Q: What does r2SCAN on r2SCAN+rVV10 geometries give for an N atom (in C4H14HfN3; bonded to 2 C and Hf; one of 2 alike) of the adsorbed product of the step N-Hf(NMe2)3* + NH3 → N-Hf(NH2)(NMe2)2* + HNMe2 (earlier: Hf(NMe2)4 binds at N-H and loses NMe2 as HNMe2) on β-Si3N4(0001) with 6.0 NH2 and 6.0 NH per nm² (coverage 0.67 per nm²) (remark: the product may have lower forms)?
A: The Q_Bader of N (ground state) is -1.27 e, the atoms-in-molecules (AIM) charge on N with the core vacancy present and its charge counted is -1.19 e, the increase in the adsorbate's Bader electron population with the core hole (an overestimate of the charge transfer) is 0.15 and the initial-state N 1s CLS range over like atoms (max − min) is 0.27 eV.